| crystal | case | functional | remark | E(0/-1) − EV, with EV of Ge [eV] |
|---|---|---|---|---|
| H_i in the interfacial region of GeO2 on Ge(110) | interface 1, 7.7 Å deep in Ge, 2 bonded Ge neighbours when charged +1, 1 when charged -1 | HISS | one site in one model; a metastable level in HSE06; its depth differs with its charge; the same calculation in HSE06 missed its lab check | 0.30 |